DFT results

With SG4, we obtain for Rh_Pd^{0} in RhPdCu6 (space group P4/mmm) (pure-element reservoirs, 32-atom supercell) (remark: doubtful: it includes the strain energy of another functional's geometry) an E_f of 0.65 eV.
With r²SCAN+rVV10, we obtain for H_i^{0} in LaNiCu11 (space group P-1) (pure-element reservoirs, 26-atom supercell) (remark: doubtful: it includes the strain energy of another functional's geometry) an E_f of 0.01 eV.
Calculations on H_i^{0} in TiGa (space group P-1) (Ti-rich environment, 32 atoms per supercell) with MACE-MPA-0 (machine-learned potential) yield an E_f of -0.50 eV.
With DFT-r2SCAN, we obtain for a neutral O interstitial in ZrMnZn4 (space group F-43m) (24-atom cell, from the pure elements) an E_f of -2.74 eV.
With TM, we obtain for v_Se^{0} (site 1 of 4) in Hf3Se4Te2 (space group P3m1) (pure-element reservoirs, 36-atom supercell) (remark: doubtful: it includes the strain energy of another functional's geometry) an E_f of 4.27 eV.
With DFT-HSE06, we obtain for v_Ti^{0} (site 1 of 3) in ordered Zr1.5Ti1.5TaSi4 (space group Pm) (pure-element reservoirs, 32-atom supercell) (remark: doubtful: it includes the strain energy of another functional's geometry) an E_f of 2.63 eV.
Calculations on a neutral Cu-on-Ni antisite in TiNi4Cu (space group F-43m) (24-atom cell, from the pure elements) with WC (remark: doubtful: it includes the strain energy of another functional's geometry) yield an E_f of 0.36 eV.
Calculations on v_O^{0} in SrPtPoO6 (space group P312) (pure-element reservoirs, 27-atom supercell) with BEEF-vdW yield an E_f of 1.98 eV.
With DFT-r2SCAN, we obtain for v_Ba^{0} (site 2 of 3) in Ba5LaO6 (space group C2/m) (pure-element reservoirs, 36-atom supercell) an E_f of 0.99 eV.
Calculations on a neutral O vacancy (site 5 of 5) in MgCdZn3O5 (space group Cm) (30-atom cell, from the pure elements) with optB88-vdW (remark: doubtful: it includes the strain energy of another functional's geometry) yield an E_f of 3.66 eV.
Calculations on a neutral Pt-on-Ti antisite in TiPtSTe3 (space group P3m1) (24-atom cell, from the pure elements) with r²SCAN+rVV10 (remark: doubtful: it includes the strain energy of another functional's geometry) yield an E_f of 2.53 eV.
With DFT-PBEsol, we obtain for a neutral Ga-on-Sn antisite in CuGaSnSe4 (space group I-4) (35-atom cell, from the pure elements) an E_f of -0.25 eV.
With DFT-PBEsol, we obtain for Cd_Te^{0} (site 2 of 4) in ordered CdS0.5Te0.5 (space group R3m) (pure-element reservoirs, 48-atom supercell) (remark: doubtful) an E_f of 2.72 eV.
With AM05, we obtain for v_Se^{0} in CuAl2Se4 (space group P-42m) (pure-element reservoirs, 28-atom supercell) (remark: doubtful: it includes the strain energy of another functional's geometry) an E_f of 1.48 eV.
With DFT-PBEsol, we obtain for a neutral As interstitial in Y8As4PSe3 (space group R-3m) (32-atom cell, from the pure elements) an E_f of 3.32 eV.
Calculations on v_Pt^{0} (site 2 of 3) in ordered TiPtGe0.6Si0.4 (space group Imm2) (pure-element reservoirs, 30-atom supercell) with r²SCAN-L (remark: doubtful: it includes the strain energy of another functional's geometry) yield an E_f of 3.03 eV.